DFT results

| formula | space group | case | method | remark | EA [eV] |
|---|---|---|---|---|---|
| CaTiF6 | Fm-3m | (110) surface, 11.6 Å film | SCAN | - | 4.91 |
| KAuCl2 | P63/mmc | (11-20) surface, 7.4 Å film | WC | - | 1.82 |
| (010) MgPb3S3Se surface | Cm | slab thickness = 8.2 Å | HSE06 hybrid DFT | - | 3.00 |
| BaMg2FeH8 | P-3m1 | (10-10) surface, 3.9 Å film | HSE06 hybrid DFT | - | 1.48 |
| (11-20) MgLa2HfO6 surface | R-3 | slab thickness = 8.6 Å | DFT (PBEsol) | - | 2.13 |
| LiLa2O3H | Immm | (010) surface, 7.5 Å film | BLYP+D3 | - | 1.09 |
| (11-20) CaZnAsH surface | R-3m | slab thickness = 6.1 Å | HSE06 hybrid DFT | - | 2.96 |
| (100) RbNa4I5 surface | C2/m | slab thickness = 13.4 Å | DFT-LDA | - | 2.66 |
| (001) sodium tetrahydroborate surface | P42/nmc | slab thickness = 11.6 Å | sX-LDA | - | 1.06 |
| In2TeSe | Cm | two-dimensional crystal, layer count 2 | r2SCAN+D3(BJ) | doubtful | 4.04 |
| Rb2AuCuTe2 | C2/m | (100) surface, 8.0 Å film | HISS+SOC | - | 1.83 |
| (110) Ge3C2 surface | Imm2 | slab thickness = 8.1 Å | HSE06 hybrid DFT | - | 4.37 |
| (010) PbSnS2 surface | C2/m | slab thickness = 4.1 Å | HSE06 hybrid DFT | - | 3.08 |
| (110) Ti2RuNiSb2 surface | I-42d | slab thickness = 4.2 Å | r2SCAN+rVV10 | - | 4.02 |
| (001) SrCuO4 surface | P-1 | slab thickness = 6.1 Å | r2SCAN meta-GGA | - | 5.00 |
| (100) Ba2GaSnAs surface | P21/m | slab thickness = 22.6 Å | r2SCAN meta-GGA | - | 2.81 |